We ran r2SCAN+U on Sr3CoPtO6 [C2/c] and found that its average partial charge on strontium by Bader partitioning is 1.60 e, its average partial charge on cobalt by Bader partitioning is 1.29 e, its average partial charge on platinum by Bader partitioning is 1.45 e and its average partial charge on oxygen by Bader partitioning is -1.26 e.

We ran r2SCAN+U on Rb4Pu3O10 [P21/c] and found that its average partial charge on rubidium by Bader partitioning is 0.85 e, its average partial charge on plutonium by Bader partitioning is 2.59 e and its average partial charge on oxygen by Bader partitioning is -1.12 e.

We ran r²SCAN on Zn3Pd6Sc [P2_1/m, no. 11] and found that its average partial charge on scandium by Bader partitioning is 1.63 e, its average partial charge on palladium by Bader partitioning is -0.51 e and its average partial charge on zinc by Bader partitioning is 0.48 e.

We ran r²SCAN on CuPmOS [P4/nmm, no. 129] and found that its average partial charge on promethium by Bader partitioning is 2.10 e, its average partial charge on copper by Bader partitioning is 0.43 e, its average partial charge on oxygen by Bader partitioning is -1.37 e and its average partial charge on sulfur by Bader partitioning is -1.16 e.